DFT results

(101) surface of α-cristobalite SiO₂ with a single-silanol density of 4.9 nm⁻², etch step (*O)2SiF2 + COF2(g) → (*O)SiF3 + *OCOF (COF2 breaking the Si-O back bond; once the site has reacted with 1 HF), 1.63 nm² supercell | RPBE//r²SCAN+rVV10 (remark: r2SCAN+rVV10 missed its lab check on barriers) | E_act (adsorbed reactants → TS) 2.24 eV | transition-state energy minus the sum of the isolated reactant energies 2.24 eV | backward activation energy Ea,b 1.69 eV